First-principles data

Compound & Space group & Functional & Remark & Total energy with respect to the P4/nmm structure [meV/atom] \\
\hline
InBi & F-43m & r2SCAN+D3(BJ) & doubtful & -29.74 \\
WAl & I4$_{1}$/amd & RPA@r2SCAN & doubtful: it includes the strain energy of another functional's geometry & 69.83 \\